| compound | case | theory | remark | segregation energy from a substitutional site in bulk CoSi2 (negative if bound) [eV] |
|---|---|---|---|---|
| substitutional Mn on Co sites at the Σ11 (113)[11̄0] symmetric tilt grain boundary of fluorite-type CoSi₂ | solute replacing Co at 2.0 Å from the GB plane, coverage of 1 atom per 0.94 nm² | r²SCAN | not checked against measurements | -0.12 |